When NbTaSnSO₅ in Cm is calculated with SevenNet-0 (machine-learned potential) (remark: doubtful: the cell and its end members may not have kept one structure), the excess enthalpy over a mechanical mixture of Cm SnTaNbO₆ and Cm SnTaNbS₆ is 24.57 meV atom⁻¹.
We ran SevenNet-0 (machine-learned potential) on NbTaSnS₅O in Cm (remark: doubtful: the cell and its end members may not have kept one structure) and found that its excess enthalpy over a mechanical mixture of Cm SnTaNbO₆ and Cm SnTaNbS₆ is -4.835 meV atom⁻¹.